Calculations on Bi2CoSnO6 [P21/c] with r²SCAN+U+rVV10 yield a largest local moment of 2.60 Bohr magnetons, a saturation magnetisation μ_0M_s of 0.00 T and a lowest energy among non-FM spin configurations, referenced to FM of -3 meV per magnetic atom.
With r²SCAN+rVV10, we obtain for Sc₁₅Si₂₀Bi₆ [P6̄2m] (spin-paired calculation) a mass density of 5.02 g/cm3, an atomization energy per atom of 4.85 eV per atom and a total density of states (TDOS) at E_F of 0.278 per eV per atom.
Calculations on Mn4AsPo2 [I4/mmm] with r²SCAN with spin-orbit coupling, self-consistent yield a magnetic anisotropy energy density K calculated self-consistently with r²SCAN of 5.40 MJ/m³ and a self-consistent r2SCAN magnetic anisotropy energy per magnetic atom of 1.512 meV.
With r²SCAN+U, we obtain for Fe₉In₃O₁₆ (iron indium oxide) [P1] a magnetization M of 0.00 μB/atom.